Calculated properties

tetragonal Ba2FeO6Sr (I4/m), (100) facet, slab thickness = 5.9 Å by HSE06 hybrid DFT -> electron affinity χ 3.5 eV
LaCo2Zn5 (Immm) by HSE06 hybrid DFT -> theoretical band gap Eg 0.0 eV
tetragonal AlBaGa (P4/nmm), (100) facet, slab thickness = 6.7 Å by r2SCAN meta-GGA -> E_vac − EF 2.9 eV
monoclinic ordered In0.625Al0.375N (Pm) by HSE06 hybrid DFT -> theoretical maximum gap around the Fermi energy 1.925 eV, theoretical gap between the highest occupied and lowest unoccupied levels 1.925 eV
tetragonal Cu4Si4YZr (P4/mmm) by vdW-DF-cx (remark: doubtful: it includes the strain energy of another functional's geometry) -> ΔEf -0.6 eV/atom
rhombohedral Bi2Te3 (R3m), two-dimensional crystal, 2-layer by HISS -> valence band maximum below the vacuum level 5.6 eV [measured: Bi2Te3 (R-3m): ionisation energy 5.3 eV (photoemission threshold)]
trigonal F6HgNaRb (P312), (11-20) facet, slab thickness = 8.8 Å by r2SCAN meta-GGA -> theoretical Eg^dir 0.174 eV
monoclinic Cd7MgSe3Te5 (Cm) by GAM -> theoretical maximum gap around the Fermi energy 0.518 eV, theoretical gap between the highest occupied and lowest unoccupied levels 0.518 eV